Simulation summary

Within LAK on r2SCAN geometries, an O atom (bonded to 2 In, 1 Ga and 1 Zn; 3.44 Å from the defect) at interstitial H (charge -1; as a hydroxyl; nearest metals Zn at 2.3 Å, In at 2.5 Å, In at 2.6 Å, In at 2.7 Å and In at 2.9 Å) in amorphous InGaZnO4 (cooled at 270 K/ps) (remark: such values missed their lab check; a learned potential made the glass; metals trap two of the electrons, and in HSE06 such forms are almost never as stable as charge +1) is found to have a ¹⁷O QCC (C_Q) of 4.69 MHz.